Crystal, Space group, Case, Theory, Remark, Result
diamond cubic Si, Fd-3m, "Al on Si's site next to Al on Si's site, in its lowest form at each charge", r2SCAN meta-GGA, -, "lowest principal value of the elastic dipole (positive if it expands the crystal) (charge -1, Fermi level at the valence band top) 1.9 eV; middle principal value of the elastic dipole (positive if it expands the crystal) (charge -1, Fermi level at the valence band top) 9.1 eV; highest principal value of the elastic dipole (positive if it expands the crystal) (charge -1, Fermi level at the valence band top) 9.1 eV"
4H-silicon carbide, P6₃mc, "carbon-site boron paired with oxygen in an interstitial position, ground-state structure at each charge state q", DD-r2SCAN, not checked against measurements, "lowest principal value of the elastic dipole (positive if it expands the crystal) (charge +1, Fermi level at the valence band top) 5.9 eV; middle principal value of the elastic dipole (positive if it expands the crystal) (charge +1, Fermi level at the valence band top) 18.3 eV; highest principal value of the elastic dipole (positive if it expands the crystal) (charge +1, Fermi level at the valence band top) 29.6 eV"
boron nitride, F4̄3m, "boron-site indium paired with a missing boron atom, most stable configuration on the diffusion path", DFT (PBEsol), a rival form or path lies close; not checked against measurements, "lowest principal value of the elastic dipole (positive if it expands the crystal) (charge -3, Fermi level at the valence band top) 27.3 eV; middle principal value of the elastic dipole (positive if it expands the crystal) (charge -3, Fermi level at the valence band top) 49.8 eV; highest principal value of the elastic dipole (positive if it expands the crystal) (charge -3, Fermi level at the valence band top) 55.9 eV"
monoclinic zirconia, P2₁/c, "zirconium-site strontium, ground-state structure at each charge state q", r2SCAN meta-GGA, not checked against measurements, "lowest principal value of the elastic dipole (positive if it expands the crystal) (charge -2, Fermi level at the valence band top) 10.3 eV; middle principal value of the elastic dipole (positive if it expands the crystal) (charge -2, Fermi level at the valence band top) 17.2 eV; highest principal value of the elastic dipole (positive if it expands the crystal) (charge -2, Fermi level at the valence band top) 24.5 eV"
beta-silicon nitride, -, "nitrogen-site antimony, ground-state structure at each charge state q", HSE06 hybrid DFT, not checked against measurements, lowest principal value of the elastic dipole (positive if it expands the crystal) (charge 0) 8.0 eV; middle principal value of the elastic dipole (positive if it expands the crystal) (charge 0) 26.5 eV; highest principal value of the elastic dipole (positive if it expands the crystal) (charge 0) 39.9 eV
wurtzite GaN, P63mc, "F on N's site next to F on N's site, in its lowest form at each charge", DD-r2SCAN, the pair may not be bound; not checked against measurements, "lowest principal value of the elastic dipole (positive if it expands the crystal) (charge +4, Fermi level at the valence band top) 10.5 eV; middle principal value of the elastic dipole (positive if it expands the crystal) (charge +4, Fermi level at the valence band top) 24.1 eV; highest principal value of the elastic dipole (positive if it expands the crystal) (charge +4, Fermi level at the valence band top) 25.7 eV"
HfO2, Pca21, "interstitial Ti, in the lowest form on its migration path", DFT (PBEsol), not checked against measurements, "lowest principal value of the elastic dipole (positive if it expands the crystal) (charge +4, Fermi level at the valence band top) 16.4 eV; middle principal value of the elastic dipole (positive if it expands the crystal) (charge +4, Fermi level at the valence band top) 24.7 eV; highest principal value of the elastic dipole (positive if it expands the crystal) (charge +4, Fermi level at the valence band top) 44.6 eV"
α-quartz silica, -, "silicon-site arsenic paired with oxygen-site nitrogen, ground-state structure at each charge state q", r2SCAN meta-GGA, not checked against measurements, lowest principal value of the elastic dipole (positive if it expands the crystal) (charge 0) -1.7 eV; middle principal value of the elastic dipole (positive if it expands the crystal) (charge 0) -0.5 eV; highest principal value of the elastic dipole (positive if it expands the crystal) (charge 0) 2.7 eV
carbon, Fd3̄m, "substitutional arsenic dopant paired with a substitutional magnesium dopant, ground-state structure at each charge state q", HSE06 hybrid DFT, -, "lowest principal value of the elastic dipole (positive if it expands the crystal) (charge -1, Fermi level at the valence band top) 37.0 eV; middle principal value of the elastic dipole (positive if it expands the crystal) (charge -1, Fermi level at the valence band top) 68.2 eV; highest principal value of the elastic dipole (positive if it expands the crystal) (charge -1, Fermi level at the valence band top) 68.2 eV"
CaF2, Fm-3m, "interstitial F next to interstitial H, in its lowest form at each charge", r2SCAN meta-GGA, not checked against measurements, lowest principal value of the elastic dipole (positive if it expands the crystal) (charge 0) 3.1 eV; middle principal value of the elastic dipole (positive if it expands the crystal) (charge 0) 6.4 eV; highest principal value of the elastic dipole (positive if it expands the crystal) (charge 0) 6.4 eV
germanium, -, "oxygen in an interstitial position paired with oxygen in an interstitial position, ground-state structure at each charge state q", r2SCAN meta-GGA, -, lowest principal value of the elastic dipole (positive if it expands the crystal) (charge 0) 5.3 eV; middle principal value of the elastic dipole (positive if it expands the crystal) (charge 0) 9.8 eV; highest principal value of the elastic dipole (positive if it expands the crystal) (charge 0) 14.7 eV
aluminum nitride, -, "aluminum-site silicon paired with aluminum-site silicon, ground-state structure at each charge state q", r2SCAN meta-GGA, not checked against measurements, lowest principal value of the elastic dipole (positive if it expands the crystal) (charge 0) -4.6 eV; middle principal value of the elastic dipole (positive if it expands the crystal) (charge 0) -0.5 eV; highest principal value of the elastic dipole (positive if it expands the crystal) (charge 0) 7.9 eV
alpha-alumina, -, "aluminum-site silicon paired with a missing aluminum atom, most stable configuration on the diffusion path", r2SCAN meta-GGA, not checked against measurements, "lowest principal value of the elastic dipole (positive if it expands the crystal) (charge -2, Fermi level at the valence band top) -1.8 eV; middle principal value of the elastic dipole (positive if it expands the crystal) (charge -2, Fermi level at the valence band top) 5.5 eV; highest principal value of the elastic dipole (positive if it expands the crystal) (charge -2, Fermi level at the valence band top) 7.0 eV"
WC-type tantalum nitride, -, "tantalum-site titanium paired with a missing tantalum atom, most stable configuration on the diffusion path", RPBE, not checked against measurements, lowest principal value of the elastic dipole (positive if it expands the crystal) -26.6 eV; middle principal value of the elastic dipole (positive if it expands the crystal) -4.0 eV; highest principal value of the elastic dipole (positive if it expands the crystal) -3.4 eV
zinc-blende AlAs, F-43m, "O on As's site next to interstitial H, in its lowest form at each charge", DD-r2SCAN, not checked against measurements, "lowest principal value of the elastic dipole (positive if it expands the crystal) (charge +2, Fermi level at the valence band top) -4.6 eV; middle principal value of the elastic dipole (positive if it expands the crystal) (charge +2, Fermi level at the valence band top) 4.0 eV; highest principal value of the elastic dipole (positive if it expands the crystal) (charge +2, Fermi level at the valence band top) 5.3 eV"
rutile tin dioxide, -, "indium in an interstitial position, most stable configuration on the diffusion path", r2SCAN meta-GGA, a rival form or path lies close; not checked against measurements, "lowest principal value of the elastic dipole (positive if it expands the crystal) (charge +3, Fermi level at the valence band top) 12.8 eV; middle principal value of the elastic dipole (positive if it expands the crystal) (charge +3, Fermi level at the valence band top) 19.7 eV; highest principal value of the elastic dipole (positive if it expands the crystal) (charge +3, Fermi level at the valence band top) 28.1 eV"
zinc-blende SiGe, -, "missing silicon atom, atomically ordered alloy, global-minimum geometry for each charge state q", HSE06 hybrid DFT, not checked against measurements, "lowest principal value of the elastic dipole (positive if it expands the crystal) (charge +1, Fermi level at the valence band top) -5.6 eV; middle principal value of the elastic dipole (positive if it expands the crystal) (charge +1, Fermi level at the valence band top) -5.5 eV; highest principal value of the elastic dipole (positive if it expands the crystal) (charge +1, Fermi level at the valence band top) 0.4 eV"
hexagonal close-packed titanium, -, substitutional silver dopant, RPBE, the same calculation in PBEsol missed its lab check, lowest principal value of the elastic dipole (positive if it expands the crystal) -0.6 eV; middle principal value of the elastic dipole (positive if it expands the crystal) -0.6 eV; highest principal value of the elastic dipole (positive if it expands the crystal) 1.1 eV
C16 copper dialuminide, -, aluminum-site germanium, RPBE, not checked against measurements, lowest principal value of the elastic dipole (positive if it expands the crystal) 0.2 eV; middle principal value of the elastic dipole (positive if it expands the crystal) 0.2 eV; highest principal value of the elastic dipole (positive if it expands the crystal) 2.0 eV
anatase titanium dioxide, -, "titanium-site copper, ground-state structure at each charge state q", HSE06 hybrid DFT, the supercell may bias an open shell's anisotropy; not checked against measurements, "lowest principal value of the elastic dipole (positive if it expands the crystal) (charge -1, Fermi level at the valence band top) -2.4 eV; middle principal value of the elastic dipole (positive if it expands the crystal) (charge -1, Fermi level at the valence band top) 1.6 eV; highest principal value of the elastic dipole (positive if it expands the crystal) (charge -1, Fermi level at the valence band top) 1.6 eV"
L12 scandium trialuminide, -, aluminum-site manganese, r2SCAN meta-GGA, not checked against measurements, lowest principal value of the elastic dipole (positive if it expands the crystal) 0.4 eV; middle principal value of the elastic dipole (positive if it expands the crystal) 0.6 eV; highest principal value of the elastic dipole (positive if it expands the crystal) 0.6 eV
β-gallium oxide, C2/m, "gallium-site lithium paired with hydrogen in an interstitial position, ground-state structure at each charge state q", HSE06 hybrid DFT, not checked against measurements, "lowest principal value of the elastic dipole (positive if it expands the crystal) (charge -1, Fermi level at the valence band top) 0.0 eV; middle principal value of the elastic dipole (positive if it expands the crystal) (charge -1, Fermi level at the valence band top) 1.3 eV; highest principal value of the elastic dipole (positive if it expands the crystal) (charge -1, Fermi level at the valence band top) 3.5 eV"
wurtzite ZnO, P63mc, "Ni on Zn's site next to a vacancy of Zn, in the lowest form on its migration path", DFT (PBEsol), a rival form or path lies close; the supercell may bias an open shell's anisotropy; not checked against measurements, "lowest principal value of the elastic dipole (positive if it expands the crystal) (charge -2, Fermi level at the valence band top) -1.6 eV; middle principal value of the elastic dipole (positive if it expands the crystal) (charge -2, Fermi level at the valence band top) -1.3 eV; highest principal value of the elastic dipole (positive if it expands the crystal) (charge -2, Fermi level at the valence band top) 0.9 eV"
gallium phosphide, -, "interstitial phosphorus, ground-state structure at each charge state q", r2SCAN meta-GGA, not checked against measurements, "lowest principal value of the elastic dipole (positive if it expands the crystal) (charge +1, Fermi level at the valence band top) 7.1 eV; middle principal value of the elastic dipole (positive if it expands the crystal) (charge +1, Fermi level at the valence band top) 10.6 eV; highest principal value of the elastic dipole (positive if it expands the crystal) (charge +1, Fermi level at the valence band top) 21.7 eV"